ordered AlAs0.5Sb0.5 [R3m], +6.75% shear strain between [1-100] and [0001] | PBE | total energy per atom referenced to zero strain 10.66 meV per atom | shear stress 1.848 GPa
Mg3 Sb2 [P-3m1], +1% biaxial strain in the (11-20) plane | PBEsol | total energy per atom referenced to zero strain 1.241 meV per atom | direction-averaged in-plane stress σip (positive for tension) 0.766 GPa
In1 N1 P1 Sb1 [P3m1], +2% biaxial strain in the (0001) plane | PBE+D3(BJ) | total energy per atom referenced to zero strain 10.63 meV per atom | direction-averaged in-plane stress σip (positive for tension) 3.679 GPa
Mo6PtAl [Pm-3], +2% uniaxial strain along [001], other dimensions held | PBEsol | total energy per atom referenced to zero strain 8.833 meV per atom | uniaxial stress (+ tensile, − compressive) 9.454 GPa
Co3Ni5Si8 [Pm], +2% uniaxial strain along [001] | SevenNet-l3i5 (machine-learned potential) | total energy per atom referenced to zero strain 1.200 meV per atom | uniaxial stress (+ tensile, − compressive) 1.656 GPa
Cs2AgBiCl6 double perovskite [Fm-3m], -3.6% biaxial strain in the (111) plane | CHGNet 0.3.0 (machine-learned potential) | total energy per atom referenced to zero strain 4.932 meV per atom | direction-averaged in-plane stress σip (positive for tension) -0.705 GPa
Ag3 Cu3 Sn2 [Pmm2], -1% biaxial strain in the (001) plane | PBEsol (remark: doubtful) | total energy per atom referenced to zero strain 1.278 meV per atom
Pt3 Ru5 [Pmm2], -1% uniaxial strain along [100] | PET-OMAD-S (machine-learned potential) | total energy per atom referenced to zero strain 1.765 meV per atom | uniaxial stress (+ tensile, − compressive) -4.125 GPa